With r2SCAN+rVV10, we obtain for an inhibitor layer of HCOOH (bound by HCOOH + OH* → CHO2* + H2O) on SiOCH, modeled as methylated amorphous SiO$_{2}$ with 2.8 Si-CH$_{3}$ and 1.4 OH per nm² (A = 1.45 nm², θ = 0.7 molecules nm⁻²) (remark: one patch of a glass that a learned potential made; the slab may have a lower form) a highest occupied level of the slab (relative to vacuum) of -7.23 eV and a lowest unoccupied level of the slab (relative to vacuum) of -1.39 eV.

Calculations on the etch step F2(g) → F (on a further Si) + F (on the site's neighbour Si and the site's own Sn), with the surface's Si-Sn (the named bond) parted (the first reaction of F2 near the Sn-Si back bond of (*Si)2SnF2; once the site has reacted with 1 F2; Sn in place of the reacting Si atom) on Si(100)-(2×1), with one F on each dimer atom (1.18 nm² cell) with r2SCAN+rVV10 (remark: its k-points omit Γ, so the gap may be too wide) yield a highest occupied level of the slab (before the step, relative to vacuum) of -6.93 eV and a lowest unoccupied level of the slab (before the step, relative to vacuum) of -5.52 eV.

Calculations on fluorinated α-Al$_{2}$O$_{3}$(0001) (15.3 bridging F/nm²) after adsorption of 2.9 HF/nm² (cell area 1.37 nm²) with r2SCAN+rVV10 (remark: a rebuilt layer, which a real surface needn't reach) yield a highest occupied level of the slab (relative to vacuum) of -8.29 eV and a lowest unoccupied level of the slab (relative to vacuum) of -1.50 eV.

With r2SCAN+rVV10, we obtain for the etch step (*N)3Si(NH2) + H2O(g) → (*N)2Si(NH2)(OH) + *NH (H2O breaking the Si-N back bond) on β-Si3N4(10-10) with 4.5 NH2 and 4.5 NH per nm² (1.32 nm² cell) a highest occupied level of the slab (before the step, relative to vacuum) of -4.84 eV and a lowest unoccupied level of the slab (before the step, relative to vacuum) of -0.72 eV.

Calculations on a full inhibitor layer of HCOOH (bound by HCOOH + OH* → CHO2* + H2O) on amorphous HfO2 with 6.7 OH per nm² (1.19 nm² cell, 6.7 molecules per nm²) with r2SCAN+rVV10 (remark: one patch of a glass that a learned potential made) yield a highest occupied level of the slab (relative to vacuum) of -5.99 eV and a lowest unoccupied level of the slab (relative to vacuum) of -2.49 eV.

With r2SCAN+rVV10, we obtain for the etch step (*Ge)(*Si)(*SiCl)GeCl + HCl(g) → (*Ge)(*SiCl)GeCl2 + *SiH (HCl breaking the Ge-Si back bond) on Si$_{0.5}$Ge$_{0.5}$(100)-(2×1):Cl (one Cl per dimer atom) (at the Ge that starts bonded to Cl at 2.16, Si at 2.41, Si at 2.47 and Ge at 2.44 Å, whose 2.41 Å bond breaks, 1.22 nm² cell) (remark: its k-points omit Γ, so the gap may be too wide; one random arrangement of the alloy) a highest occupied level of the slab (before the step, relative to vacuum) of -6.30 eV and a lowest unoccupied level of the slab (before the step, relative to vacuum) of -4.82 eV.

Calculations on the etch step (*Ge)2(*GeH)GeF + HF(g) + H2O(g) → (*Ge)2GeF2 + *GeH2 + H2O(g) (HF breaking the Ge-Ge dimer bond, with H2O as the proton's relay) on H/Ge(100)-(2×1) with H-Ge-Ge-H dimers (in-plane cell area of 1.28 nm²) with r2SCAN+rVV10 (remark: its k-points omit Γ, so the gap may be too wide) yield a highest occupied level of the slab (before the step, relative to vacuum) of -5.22 eV, a lowest unoccupied level of the slab (before the step, relative to vacuum) of -3.83 eV and a highest occupied level of the slab (after the step, with any gaseous product gone, relative to vacuum) of -5.26 eV.